Simulation summary

Task: estimate the GGA-PBE result for ordered Zr<sub>0.5</sub>Ti<sub>0.5</sub>N (space group R-3m) (-1.2% axial strain in the [11-20] direction).
Answer: volume 11 Å³/atom

Task: estimate the GGA-PBE result for Al3NAs2 (space group P3m1).
Answer: volume 19 Å³/atom